Simulation summary

- a-Ga-Zn-O (cation ratio Ga:Zn = 1:5), O atom (bonded to 1 Ga and 2 Zn; 2.75 Å from the defect) at interstitial H (charge -1; as a hydroxyl; nearest metals Zn at 2.4 Å, Ga at 2.4 Å, Zn at 2.5 Å, Zn at 2.7 Å and Zn at 2.7 Å): DFT (r2SCAN) (remark: such values missed their lab check; a learned potential made the glass; metals trap two of the electrons, and in HSE06 such forms are almost never as stable as charge +1; includes a lasting rearrangement of the glass; the sign means little, as η is near 1) oxygen-17 quadrupolar coupling C_Q -5.21 MHz, asymmetry η_Q of the quadrupole coupling tensor 0.94
- α-Al2O3, Nb substitutional on Al (NbAl), charge +1, spin 1/2, about C1 symmetry, nucleus: Al with 6 O at 1.84 to 1.99 Å, 3.54 Å from the atom with the most spin: hybrid DFT (HSE06) (remark: the isotropic part lacks core polarization) aluminum-27 A-tensor principal value closest to zero 17.8 MHz, intermediate-magnitude principal component of A(²⁷Al) 18.0 MHz, largest-magnitude principal component of A(²⁷Al) 22.5 MHz
- polar o-phase (Pca21) ZrO2 (001) film with 6 layers of metal ions and vacuum on both sides, polar axis along c, 1×2 supercell (53 Å²) with 2 OH⁻ adsorbed on the positive surface and 2 H⁺ on the negative, 1 Hf substituting for Zr in the positive surface's outermost cation layer: one-shot HSE06 on r2SCAN+rVV10 orbitals and geometries (remark: not checked against measurements) solution energy (taking up monoclinic HfO2 and giving off monoclinic ZrO2) 0.011 eV per Hf
- WC in P-6m2, Sc migration by the vacancy mechanism, on W's site, paired with a vacancy of W, rich limits set by the pure elements or spontaneous vacancies, ignoring other compounds: PBEsol on r2SCAN geometries (remark: the same calculation in r2SCAN missed its lab check; may not be converged with the cell's size; diffusion in real samples may be far faster) activation energy of diffusion with equilibrium vacancies, W-rich 10.05 eV, activation energy of diffusion with equilibrium vacancies, C-rich 9.55 eV
- initially bare amorphous HfO2, then modified (added HCl: 0.8 per nm²), recoil ejection of HfCl from the surface, kick along the outward normal to the group HfCl as a whole, which has 5 Hf-O bonds to the surface and whose Hf lies 2.21 Å below the highest atom, 1.19 nm² cell at 0 K, one trajectory after a recoil of 25.37 eV: r2SCAN molecular dynamics (remark: may be off, as the trajectory didn't conserve energy well; a learned potential made the glass) ΔE_pot at 98.8 fs 12.54 eV, ΔE_pot at 118.3 fs 13.34 eV, ΔE_pot at 140.8 fs 12.67 eV, ΔE_pot at 163.3 fs 14.56 eV, ΔE_pot at 188.8 fs 14.81 eV, ΔE_pot at 214.3 fs 15.77 eV
- Co(PF3)4 + HCl abstraction channel of the gas-phase Cl + CoH(PF3)4 reaction: ωB97X-D3(BJ) (ωB97X-V for some structures) ΔS‡(298 K, 1 bar) relative to separated reactants on the doublet surface -91.5 J/(mol K), ZPE correction to the doublet barrier height measured from the isolated reactants -7.8 kJ mol⁻¹
- α-quartz SiO2, interstitial Cu atom next to a Sn substitutional on Si (Cu_i–Sn_Si), charge +2, spin 1/2, about C1 symmetry, nucleus: Si with 4 O at 1.57 to 1.68 Å, 2.75 Å from the atom with the most spin: hybrid DFT (HSE06) N↑ − N↓ in the atom's Voronoi cell 0.000 electrons, integrated d spin density inside the atomic PAW sphere -0.001 electrons
- gaseous Si(NMe2)2, name: bis(dimethylamido)silicon: binary-encounter-Bethe (BEB) theory on G0W0 levels//ωB97X-D3(BJ) (remark: not checked against measurements) total ionisation cross section σ_ion for 50 eV electrons 20.0 Å², total ionisation cross section σ_ion for 70 eV electrons 20.9 Å², total ionisation cross section σ_ion for 100 eV electrons 20.1 Å², total ionisation cross section σ_ion for 200 eV electrons 15.7 Å², total ionisation cross section σ_ion for 500 eV electrons 9.06 Å², total ionisation cross section σ_ion for 1000 eV electrons 5.46 Å²